Computed values

Calculations on a sheet of Ge3Si3P4As2 (Cm) (1 layer) with SevenNet-0+D3(BJ) (machine-learned potential) yield a cleavage energy of 0.40 J/m². Calculations on a two-dimensional crystal of ordered Bi₂S₀.₅Se₁.₅Te (C2/m, No. 12) (2 ML) with PBE+D4 yield a cleavage energy of 0.38 J/m². Calculations on a sheet of VSnS4 (P2/m) (2 layers) with PBE+D3(BJ) yield a cleavage energy of 0.43 J/m². Calculations on a two-dimensional crystal of BrInSb₂Se₄ (C2/m, No. 12) (2 ML) with PBE+D3(BJ) yield a cleavage energy of 0.49 J/m². With MACE-MPA-0+D3(BJ) (machine-learned potential), we obtain for a two-dimensional crystal of InSbSe₃ (C2/m, No. 12) (2 ML) a cleavage energy of 0.30 J/m². With SevenNet-0+D3(BJ) (machine-learned potential), we obtain for a two-dimensional crystal of tetragonal BaF₄Sn (2 ML) a cleavage energy of 0.22 J/m². With MACE-MPA-0+D3(BJ) (machine-learned potential), we obtain for a sheet of Ti2N2ClBr (Pmm2) (2 layers) a cleavage energy of 0.33 J/m². Calculations on a sheet of Bi3AsSe6 (Cm) (1 layer) with PBE+D3(BJ) yield a cleavage energy of 0.39 J/m². Calculations on a two-dimensional crystal of ordered Hf₀.₅Zr₀.₅NCl (R3m, No. 160) (2 ML) with PET-MAD-S 1.6+D3(BJ) (machine-learned potential) yield a cleavage energy of 0.23 J/m². With DFT-LDA, we obtain for a two-dimensional crystal of ClINi (R3m, No. 160) (1 ML) a cleavage energy of 0.20 J/m². Calculations on a two-dimensional crystal of C (R3̄m, No. 166) (4 ML) with DFT-LDA yield a cleavage energy of 0.14 J/m². With PET-OMat-S+D3(BJ) (machine-learned potential), we obtain for a two-dimensional crystal of ordered HfNCl₀.₅Br₀.₅ (R3m, No. 160) (3 ML) a cleavage energy of 0.31 J/m². Calculations on a two-dimensional crystal of Bi₃SbTe₆ (Cm, No. 8) (1 ML) with PBE+D3(BJ) yield a cleavage energy of 0.47 J/m². Calculations on a two-dimensional crystal of HfSSe (P3m1, No. 156) (2 ML) with PET-OMat-S+D3(BJ) (machine-learned potential) yield a cleavage energy of 0.42 J/m². With PET-MAD-S 1.6+D3(BJ) (machine-learned potential), we obtain for a two-dimensional crystal of ordered GaTe₀.₅Se₀.₅ (R3m, No. 160) (1 ML) a cleavage energy of 0.30 J/m². With rVV10, we obtain for a two-dimensional crystal of AuHO₂ (Pmn2₁, No. 31) (2 ML) a cleavage energy of 0.45 J/m². Calculations on a sheet of PbHgTe2 (R3m) (3 layers) with PET-OMat-S+D3(BJ) (machine-learned potential) yield a cleavage energy of 0.36 J/m². Calculations on a two-dimensional crystal of ordered WSe₁.₅S₀.₅ (Cm, No. 8) (2 ML) with MACE-MPA-0+D3(BJ) (machine-learned potential) yield a cleavage energy of 0.52 J/m². Calculations on a two-dimensional crystal of BiSb₃Te₆ (Cm, No. 8) (1 ML) with PBE+D3(BJ) yield a cleavage energy of 0.46 J/m². With PBE+D3(BJ), we obtain for a two-dimensional crystal of 4H-CdI₂ (3 ML) a cleavage energy of 0.23 J/m². With vdW-DF2, we obtain for a two-dimensional crystal of BrIn (Cmcm, No. 63) (2 ML) a cleavage energy of 0.23 J/m². With PET-OMat-S+D3(BJ) (machine-learned potential), we obtain for a two-dimensional crystal of Bi₂Sb₄Se₃Te₆ (C2/m, No. 12) (2 ML) a cleavage energy of 0.39 J/m². Calculations on a two-dimensional crystal of CdCl2-type Br₂Cd (2 ML) with PBE+D3(BJ) yield a cleavage energy of 0.21 J/m². With PBE+D3(BJ), we obtain for a two-dimensional crystal of CdCl₂ (R3̄m, No. 166) (3 ML) a cleavage energy of 0.20 J/m².